Computed values

We ran PET-OMat-S (machine-learned potential) on AgPdAu2 [No. 216] and found that its lowest zone-centre optic mode frequency (negative when imaginary) is 95.72 1/cm.